According to r2SCAN+rVV10, CF$_2$ on the bare GaAs(110) surface (adsorbed without dissociation, 0.74/nm²) (remark: a bond of the surface opens) has a sum of the net atomic Bader charges over the adsorbate of -0.73 e and an E$_{vac}$(after adsorption) − E$_{vac}$(before adsorption) of 0.25 eV.

At the rev-vdW-DF2 level, SiN adsorbed on Rh(111) shows a Bader net charge Q$_{ads}$ of -0.17 e, a ΔΦ upon adsorption (1 adsorbate per 1.01 nm²) of -0.10 eV and an ω$_{max}$ of the adsorbate (harmonic) of 643 1/cm.

According to r2SCAN+rVV10, tBuCOOH adsorbed on TiN(111), with a full layer of NH in the places of the next N (adsorbed without dissociation, 1.08/nm²) (remark: an idealized termination) has a sum of the net atomic Bader charges over the adsorbate of -0.04 e and a ΔΦ$_{ads}$ of 0.11 eV.

At the rev-vdW-DF2 level, H* on Ru(0001) with 5.9 pre-adsorbed CH$_3$* per nm² (slab cell with a surface area of 1.02 nm²) shows a Bader net charge Q$_{ads}$ of -0.27 e, a work-function difference between the surface with and without the adsorbate of 0.16 eV and an ω$_{max}$ of the adsorbate (harmonic) of 1192 1/cm.

At the r2SCAN+rVV10 level, CH3F adsorbed on bare C54-TiSi2(001) (coverage 0.64 per nm², intact) (remark: the thin slab distorts; the surface is metastable, as it has a lower form) shows a sum of the net atomic Bader charges over the adsorbate of -0.03 e and a ΔΦ$_{ads}$ of -0.50 eV.

At the r2SCAN+rVV10 level, BCl$_3$ on the chlorinated monoclinic HfO$_2$ ($\bar{1}$11) surface (Cl: 2.3 terminal, 6.9 bridging per nm²) (adsorbed without dissociation, 0.76/nm²) shows a sum of the net atomic Bader charges over the adsorbate of 0.00 e and an E$_{vac}$(after adsorption) − E$_{vac}$(before adsorption) of -0.02 eV.

At the rev-vdW-DF2 level, CH$_2$CCHCCH$_2$(ads) on PtSi(011) (b < a < c setting) with outermost Si layer shows a Bader net charge Q$_{ads}$ of -1.35 e, a ΔΦ upon adsorption (1 adsorbate per 1.58 nm²) of -0.32 eV and an ω$_{max}$ of the adsorbate (harmonic) of 3106 1/cm.

At the rev-vdW-DF2 level, atomic Si adsorbed on Si-terminated CoSi2(111) precovered with 16.1 Si per nm² (slab cell with a surface area of 1.12 nm²) shows a Bader net charge Q$_{ads}$ of 0.25 e, a work-function difference between the surface with and without the adsorbate of -0.31 eV and an ω$_{max}$ of the adsorbate (harmonic) of 244 1/cm.

At the r2SCAN+rVV10 level, H$_2$S on the 2×1 Si(100) surface, each dimer half NH$_2$- and half H-terminated, with the NH$_2$ ends all on one side of the row (adsorbed without dissociation, 0.85/nm²) shows a sum of the net atomic Bader charges over the adsorbate of -0.03 e and an E$_{vac}$(after adsorption) − E$_{vac}$(before adsorption) of 0.38 eV.

At the rev-vdW-DF2 level, MoO(PhEt) adsorbed on Mo(321) (PhEt: ethylbenzene) shows a Bader net charge Q$_{ads}$ of -1.90 e, a ΔΦ upon adsorption (1 adsorbate per 1.67 nm²) of -0.42 eV and an ω$_{max}$ of the adsorbate (harmonic) of 3075 1/cm.

According to r2SCAN+rVV10, SbEt3 adsorbed on bare Cu(111) (adsorbed without dissociation, 0.67/nm²) has a sum of the net atomic Bader charges over the adsorbate of 0.29 e and a ΔΦ$_{ads}$ of -1.00 eV.

According to rev-vdW-DF2, atomic C adsorbed on N-terminated ε-TaN(10-11) has a Bader net charge Q$_{ads}$ of -1.37 e, a ΔΦ upon adsorption (1 adsorbate per 1.12 nm²) of 0.32 eV and an ω$_{max}$ of the adsorbate (harmonic) of 586 1/cm.

At the rev-vdW-DF2 level, Ir(CH$_2$CHCH$_2$)(CO)/Ir(111) shows a Bader net charge Q$_{ads}$ of 0.06 e, a ΔΦ upon adsorption (1 adsorbate per 1.03 nm²) of -0.84 eV and an ω$_{max}$ of the adsorbate (harmonic) of 3116 1/cm.

At the rev-vdW-DF2 level, Al(N(CH3)2)Cp adsorbed on Al-terminated Al3Ti(110) shows a Bader net charge Q$_{ads}$ of -0.70 e, a ΔΦ upon adsorption (1 adsorbate per 1.4 nm²) of -0.68 eV and an ω$_{max}$ of the adsorbate (harmonic) of 3137 1/cm.

At the rev-vdW-DF2 level, CH2NC(CH3)NC adsorbed on Ni(111) shows a Bader net charge Q$_{ads}$ of -0.63 e, a ΔΦ upon adsorption (1 adsorbate per 0.85 nm²) of -0.93 eV and an ω$_{max}$ of the adsorbate (harmonic) of 3063 1/cm.

At the r2SCAN+rVV10 level, BCl$_3$ adsorbed on the fluorinated α-Al$_2$O$_3$(0001) surface with a bridging F density of 15.3 nm⁻² (adsorbed without dissociation, 0.73/nm²) shows a sum of the net atomic Bader charges over the adsorbate of 0.02 e and an E$_{vac}$(after adsorption) − E$_{vac}$(before adsorption) of 0.00 eV.

According to r2SCAN+rVV10, SiMe2(NMe2)2 adsorbed on α-cristobalite SiO2(101) with 4.9 single silanols per nm² (coverage 0.61 per nm², intact) has a sum of the net atomic Bader charges over the adsorbate of 0.15 e and an E$_{vac}$(after adsorption) − E$_{vac}$(before adsorption) of -0.59 eV.

At the r2SCAN+rVV10 level, Zr(NMe2)4 adsorbed on hydroxylated anatase TiO2(001), with 4.7 terminal OH per nm² (adsorbed without dissociation, 0.78/nm²) (remark: the real surface's reconstruction is left out; at best metastable, as a reacted form is lower in r2SCAN+rVV10) shows a sum of the net atomic Bader charges over the adsorbate of 0.32 e and an E$_{vac}$(after adsorption) − E$_{vac}$(before adsorption) of -1.21 eV.

At the rev-vdW-DF2 level, SiH3 adsorbed on Si-terminated NiSi2(111) precovered with 3.3 acac per nm² (1.54 nm² cell, acac: acetylacetonate) shows a Bader net charge Q$_{ads}$ of -0.08 e, a work-function difference between the surface with and without the adsorbate of -0.23 eV and an ω$_{max}$ of the adsorbate (harmonic) of 2197 1/cm.

According to r2SCAN+rVV10, (benzene)(1,3-cyclohexadiene)ruthenium adsorbed on amorphous Si3N4 with 4.3 NH2 and 4.3 NH per nm² (coverage 0.86 per nm², intact) (remark: one small patch, and a learned potential made the glass; the surface is metastable, as it has a lower form) has a sum of the net atomic Bader charges over the adsorbate of -0.01 e and an E$_{vac}$(after adsorption) − E$_{vac}$(before adsorption) of -0.08 eV.

According to rev-vdW-DF2, CH$_2$N on Al/Ni-terminated NiAl(110) has a Bader net charge Q$_{ads}$ of -1.22 e, a ΔΦ upon adsorption (1 adsorbate per 0.94 nm²) of -0.38 eV and an ω$_{max}$ of the adsorbate (harmonic) of 3064 1/cm.

According to rev-vdW-DF2, AlH(CH3)2F adsorbed on Al-terminated RuAl(100) precovered with 13.0 F per nm² (1.07 nm² cell) (remark: the surface itself rearranges; the layer rearranges into a higher form than its reference, and a lower one may exist) has a Bader net charge Q$_{ads}$ of -0.81 e, a work-function difference between the surface with and without the adsorbate of -0.95 eV and an ω$_{max}$ of the adsorbate (harmonic) of 3026 1/cm.

At the rev-vdW-DF2 level, C2 on Ni/Si-terminated NiSi(111) shows a Bader net charge Q$_{ads}$ of -2.66 e, a ΔΦ upon adsorption (1 adsorbate per 1.16 nm²) of 0.00 eV and an ω$_{max}$ of the adsorbate (harmonic) of 1154 1/cm.

At the rev-vdW-DF2 level, Cu(hfac)(vtms) adsorbed on Al-terminated θ-CuAl2(001) precovered with 21.9 Cu per nm² (1.83 nm² cell, hfac: hexafluoroacetylacetonate, vtms: vinyltrimethylsilane, SiC5H12) (remark: the surface itself rearranges; the layer rearranges into a lower form than its reference; it may split as it lands; the layer is metastable) shows a Bader net charge Q$_{ads}$ of -0.59 e, a work-function difference between the surface with and without the adsorbate of -0.15 eV and an ω$_{max}$ of the adsorbate (harmonic) of 3097 1/cm.